[RPBE//rev-vdW-DF2] scission of surface-bound Co(CO)3 into surface-bound Co(CO)2 and CO on the Co/Si termination of CoSi2(110): energy barrier for the surface reaction from the adsorbed initial state = 0.30 eV
[optB88-vdW//rev-vdW-DF2] SiH3OCH(CH3)2* dissociation to CH3CH(CH3)O* and SiH3* on the silicon-terminated (021) surface of C49-phase TiSi2 (a < c < b setting) (remark: the same calculation in rev-vdW-DF2 missed its lab check; DFT didn't follow the whole path): energy barrier for the surface reaction from the adsorbed initial state = 0.84 eV, energy of the activated complex relative to the reactant in the gas phase = 0.17 eV
[optB88-vdW//rev-vdW-DF2] reaction cyclo[C(CHC)CH(O)CHCCCH]* → cyclo[C(CH)CH(O)CHCCCH]* + C* on Ru(10-11) (remark: the same calculation in rev-vdW-DF2 missed its lab check): energy barrier for the surface reaction from the adsorbed initial state = 1.22 eV
[r²SCAN+rVV10//rev-vdW-DF2] breakdown of CHCCHCO already adsorbed on rhodium (111) into CHCCH* and CO* (remark: the same calculation in rev-vdW-DF2 missed its lab check; the slab's lower magnetic state isn't used): energy barrier for the surface reaction from the adsorbed initial state = 0.73 eV, energy of the activated complex relative to the reactant in the gas phase = -3.89 eV
[rev-vdW-DF2] surface reaction Al(CH3)3Cl_ads → Al(CH3)3_ads + Cl_ads on RhAl(110), Al/Rh termination (remark: this method missed its lab check; a pose with a barely broken bond is lower): energy barrier for the surface reaction from the adsorbed initial state = 0.15 eV
[rev-vdW-DF2] H2O* dissociation to OH* and H* on the Mo(110) surface at a Cp precoverage of 2.3 nm⁻², cell cross-section 1.75 nm^2 (remark: this method missed its lab check on clean surfaces' barriers): energy barrier for the surface reaction from the adsorbed initial state = 0.35 eV, transition-state energy relative to the separately adsorbed products = 1.72 eV
[RPBE//rev-vdW-DF2] the reaction CH3CC* → CH2CC* + H* on Ru/Si-terminated CsCl-type RuSi(110): energy barrier for the surface reaction from the adsorbed initial state = 1.43 eV
[optB88-vdW//rev-vdW-DF2] breakdown of CH3OH already adsorbed on iridium (211) into CH3* and OH* (remark: the same calculation in rev-vdW-DF2 missed its lab check): energy barrier for the surface reaction from the adsorbed initial state = 1.44 eV, energy of the activated complex relative to the reactant in the gas phase = 0.51 eV
[r²SCAN+rVV10//rev-vdW-DF2] reaction Ru(Me-amd)2(CO)2* → Ru(Me-amd)(CO)2* + Me-amd* on Al-terminated RuAl(100), Me-amd: N,N'-dimethylacetamidinate (remark: the same calculation in rev-vdW-DF2 missed its lab check; the saddle is mainly another motion than the bond's breaking): energy barrier for the surface reaction from the adsorbed initial state = 1.00 eV, energy of the activated complex relative to the reactant in the gas phase = -1.24 eV
[r²SCAN+rVV10//rev-vdW-DF2] the reaction CHCHCH* → C2H2* + CH* on Si-terminated IrSi(011) (axes b < a < c) (remark: the same calculation in rev-vdW-DF2 missed its lab check): energy barrier for the surface reaction from the adsorbed initial state = 1.92 eV
[optB88-vdW//rev-vdW-DF2] the reaction Ta(N(CH3)2)5(NH3)* → Ta(N(CH3)2)5* + NH3* on N-terminated ε-TaN(10-11) (remark: the same calculation in rev-vdW-DF2 missed its lab check): energy barrier for the surface reaction from the adsorbed initial state = 0.05 eV
[optB88-vdW//rev-vdW-DF2] surface reaction SiHCH3* → SiCH3* + H* on the Ni-terminated δ-Ni2Si(100) surface (axes b < a < c) (remark: the same calculation in rev-vdW-DF2 missed its lab check): energy barrier for the surface reaction from the adsorbed initial state = 0.33 eV
[rev-vdW-DF2] the reaction SiF2CH3* → CH3* + SiF2* on Si-terminated NiSi2(111) (remark: this method missed its lab check): energy barrier for the surface reaction from the adsorbed initial state = 1.53 eV
[optB88-vdW//rev-vdW-DF2] surface reaction C2H6_ads → C2H5_ads + H_ads on TiN(100), N/Ti termination (remark: the same calculation in rev-vdW-DF2 missed its lab check): energy barrier for the surface reaction from the adsorbed initial state = 1.51 eV, energy of the activated complex relative to the reactant in the gas phase = 1.18 eV
[RPBE//rev-vdW-DF2] SiI3CH3(ads) → SiI2CH3(ads) + I(ads) on Si-terminated tetragonal MoSi2(112) (remark: the reactant is unbound in this method, so this means little): energy barrier for the surface reaction from the adsorbed initial state = 0.35 eV
[optB88-vdW//rev-vdW-DF2] surface reaction AlHI2_ads → AlHI_ads + I_ads on IrAl(110), Al/Ir termination (remark: the same calculation in rev-vdW-DF2 missed its lab check; a bond is so stretched that an adsorbate may be little more than its pieces; the barrier may be too low, as DFT didn't follow the whole path): energy barrier for the surface reaction from the adsorbed initial state = 0.28 eV
[optB88-vdW//rev-vdW-DF2] surface reaction NH2CH2CH2NH2_ads → NH2CH2CH2NH_ads + H_ads on NiAl(110), Al/Ni termination (remark: the same calculation in rev-vdW-DF2 missed its lab check): energy barrier for the surface reaction from the adsorbed initial state = 0.84 eV, energy of the activated complex relative to the reactant in the gas phase = -0.73 eV
[optB88-vdW//rev-vdW-DF2] the reaction SiClI3* → SiI3* + Cl* on Si-terminated Mo3Si(110) (remark: the same calculation in rev-vdW-DF2 missed its lab check; only an estimate, as no saddle converged; further bonds break past the saddle): energy barrier for the surface reaction from the adsorbed initial state = 0.56 eV, energy of the activated complex relative to the reactant in the gas phase = -1.88 eV
[RPBE//rev-vdW-DF2] SiH3Br(ads) → SiH3(ads) + Br(ads) on Si-terminated TaSi2(10-12) (remark: it probably has a faster way to split; the reactant is unbound in this method, so this means little): energy barrier for the surface reaction from the adsorbed initial state = 0.56 eV
[r²SCAN+rVV10//rev-vdW-DF2] breakdown of HCOOH already adsorbed on cobalt (0001) into HCO* and OH* (remark: the same calculation in rev-vdW-DF2 missed its lab check; the barrier may be far too high, as the path may not begin at the reactant's lowest pose): energy barrier for the surface reaction from the adsorbed initial state = 0.74 eV, energy of the activated complex relative to the reactant in the gas phase = -0.05 eV
[r²SCAN+rVV10//rev-vdW-DF2] breakup of surface-bound P2 into 2 adsorbed P on Al3Ta(110) terminated by Al (remark: the same calculation in rev-vdW-DF2 missed its lab check; the barrier may be too low, as DFT didn't follow the whole path): energy barrier for the surface reaction from the adsorbed initial state = 1.36 eV
[optB88-vdW//rev-vdW-DF2] dissociation of adsorbed CH2CO into adsorbed CHCO and H on Ni(111) (remark: the same calculation in rev-vdW-DF2 missed its lab check): energy barrier for the surface reaction from the adsorbed initial state = 0.55 eV, energy of the activated complex relative to the reactant in the gas phase = -0.78 eV